| compound | space group | case | functional | remark | result |
|---|---|---|---|---|---|
| Cr5NiPt2N2 (chromium nickel platinum nitride) | I4/mmm, #139 | - | PET-OMat-S (machine-learned potential) | - | formation energy -0.3 eV/atom |
| BiGaWO6 (bismuth gallium tungsten oxide) | P312, #149 | - | DFT (PBEsol) | - | computed band gap 1.6 eV |
| Hg4CdSeTe4 | R3m | +3.6% shear strain between [11-20] and [0001] | GAM | without LO-TO splitting | highest zone-center phonon frequency 135 cm-1 |
| intermetallic HfAuIn | F-43m, #216 | - | HSE06 hybrid DFT | - | mean electron effective mass 0.31 m_e |
| intermetallic Mg5Sc3 | I4/mmm, #139 | - | r2SCAN meta-GGA | - | phonon-limited resistivity at 300 K 29 μΩ cm |
| RbIrS2 (rubidium iridium sulfide) | R3m, #160 | - | TASK | - | hole mass (harmonic mean over directions) 0.955 m_e |
| intermetallic TaW3Mo4 | Pmmm, #47 | -1.5% biaxial strain in the (100) plane | PET-OMat-S (machine-learned potential) | - | energy relative to the unstrained cell 11.61 meV/atom; mean in-plane stress, positive in tension -7.839 GPa |
| TiSi3C4 | Cm | - | DFT (PBEsol) | - | hole mass (harmonic mean over directions) 0.950 m_e |